First-principles data

compound  symmetry  system  theory  remark  result
LaYMn2Co2P4  C222  -  DFT (r2SCAN)  -  electronic density of states near the Fermi level (within about 0.2 eV) 0.511 states/eV per atom
LaAg2GeSi  I4mm  +2.4% biaxial strain in the (001) plane, other dimensions held  HISS  -  electronic density of states near the Fermi level (within about 0.2 eV) 0.211 states/eV per atom; strain energy Es 14.64 meV/atom; mean in-plane stress σ∥ (positive = tensile) 4.481 GPa
tetragonal AuPtSr₂N  P4/mmm  -  DFT (r2SCAN)  -  electronic density of states near the Fermi level (within about 0.2 eV) 0.401 states/eV per atom; free-carrier plasma energy averaged over all directions 4.286 eV; unscreened plasma energy in the basal plane 3.461 eV; ωp ∥ c 5.582 eV; ⟨ρλ⟩ (orientational average) 16.54 10⁻¹⁶ Ω m²; product of resistivity and electron mean free path in the ab plane 27.24 10⁻¹⁶ Ω m²
cubic SnCoMn₂  F4̄3m  -  HSE03  -  electronic density of states near the Fermi level (within about 0.2 eV) 0.458 states/eV per atom; spin polarization around the Fermi energy -42.65 %; largest local spin magnetic moment μ_spin 4.035 μB
cubic CuNiRhSi  F4̄3m  -  DFT (r2SCAN)  doubtful: a missing or small moment may come from starting with too little spin, or none  electronic density of states near the Fermi level (within about 0.2 eV) 0.520 states/eV per atom; Fermi velocity averaged over the Fermi surface 4.646 10⁵ m/s
Ba2CoAgC  P4/mmm  at 1.5 GPa  DFT (r2SCAN)  -  electronic density of states near the Fermi level (within about 0.2 eV) 0.538 states/eV per atom
Zr2N  P42/mnm  on the lattice of Ti2N  DFT (LDA)  -  electronic density of states near the Fermi level (within about 0.2 eV) 0.498 states/eV per atom
monoclinic molybdenum diarsenide  C2/m  -0.8% biaxial strain in the (001) plane  hybrid DFT (HSE06)  -  electronic density of states near the Fermi level (within about 0.2 eV) 0.151 states/eV per atom; strain energy Es 2.325 meV/atom; mean in-plane stress σ∥ (positive = tensile) -2.888 GPa
tetragonal Y₂La₂Ge₂O  I4/mmm  on the lattice of La2Y2Sn2O  hybrid DFT (HSE06)  doubtful: the average over energy may be far from the value at the Fermi level itself, and can even change the other way  electronic density of states near the Fermi level (within about 0.2 eV) 0.857 states/eV per atom
Mg2In  Pmmn  -  mBEEF  -  electronic density of states near the Fermi level (within about 0.2 eV) 0.364 states/eV per atom
monoclinic CoGe₂N₂S₂  C2/m  at 2 GPa  rev-vdW-DF2  -  electronic density of states near the Fermi level (within about 0.2 eV) 0.367 states/eV per atom
monoclinic NiCuO₂  C2/m  +1% biaxial strain in the (001) plane  DFT (LDA)  -  electronic density of states near the Fermi level (within about 0.2 eV) 0.361 states/eV per atom; Fermi velocity averaged over the Fermi surface 2.337 10⁵ m/s; spin polarization around the Fermi energy 50.86 %; largest local spin magnetic moment μ_spin 1.014 μB
AgPtSb  F-43m  -  hybrid DFT (HSE06)  -  electronic density of states near the Fermi level (within about 0.2 eV) 0.387 states/eV per atom; Fermi velocity averaged over the Fermi surface 10.67 10⁵ m/s
Y2Ru2Zn  Immm  +1.2% shear strain between [010] and [100]  DFT (LDA)  -  electronic density of states near the Fermi level (within about 0.2 eV) 0.806 states/eV per atom; strain energy Es 0.386 meV/atom; shear stress component 0.538 GPa
tetragonal Sr₂GeAl₇  P4̄m2  -  hybrid DFT (HSE06)  -  electronic density of states near the Fermi level (within about 0.2 eV) 0.216 states/eV per atom
Cs2IrClBr5  I4mm  -  DFT (PBEsol)  -  electronic density of states near the Fermi level (within about 0.2 eV) 0.808 states/eV per atom; spin polarization around the Fermi energy -63.96 %; modulus of rigidity (Hill average) 5.88 GPa; Young's modulus (Voigt–Reuss–Hill average) 15.12 GPa; elastic constant C11 21.05 GPa; elastic constant C12 4.80 GPa
VSi  P213  -  DFT (r2SCAN)  -  electronic density of states near the Fermi level (within about 0.2 eV) 0.447 states/eV per atom; modulus of rigidity (Hill average) 85.63 GPa; Young's modulus (Voigt–Reuss–Hill average) 223.3 GPa; elastic constant C11 317.7 GPa; elastic constant C12 126.1 GPa; elastic constant C44 79.45 GPa
trigonal VHf₂S₂Se₄  P3m1  -  MS1  -  electronic density of states near the Fermi level (within about 0.2 eV) 0.217 states/eV per atom; spin polarization around the Fermi energy 69.35 %; largest local spin magnetic moment μ_spin 1.484 μB
cubic LaZn₄Ba  F4̄3m  -  DFT (r2SCAN)  -  electronic density of states near the Fermi level (within about 0.2 eV) 0.774 states/eV per atom; free-carrier plasma energy averaged over all directions 4.106 eV; ⟨ρλ⟩ (orientational average) 14.31 10⁻¹⁶ Ω m²
rhombohedral In₂AgBa  R3m  -  r2SCAN+SOC  -  electronic density of states near the Fermi level (within about 0.2 eV) 0.466 states/eV per atom; Fermi velocity averaged over the Fermi surface 5.992 10⁵ m/s
rhombohedral Au₃Ba₂  R3̄m  -  DFT (r2SCAN)  -  electronic density of states near the Fermi level (within about 0.2 eV) 0.537 states/eV per atom; free-carrier plasma energy averaged over all directions 3.482 eV; unscreened plasma energy in the basal plane 3.577 eV; ωp ∥ c 3.284 eV; ⟨ρλ⟩ (orientational average) 22.95 10⁻¹⁶ Ω m²; product of resistivity and electron mean free path in the ab plane 22.04 10⁻¹⁶ Ω m²
orthorhombic Ga₄NPAs₂  Amm2  -  DFT (LDA)  -  electronic density of states near the Fermi level (within about 0.2 eV) 0.107 states/eV per atom
SrAg2Ga2  I4/mmm  -  AM05  -  electronic density of states near the Fermi level (within about 0.2 eV) 0.475 states/eV per atom
tetragonal Fe₂CeSi₂  I4/mmm  -  PBEsol+SOC  -  electronic density of states near the Fermi level (within about 0.2 eV) 1.145 states/eV per atom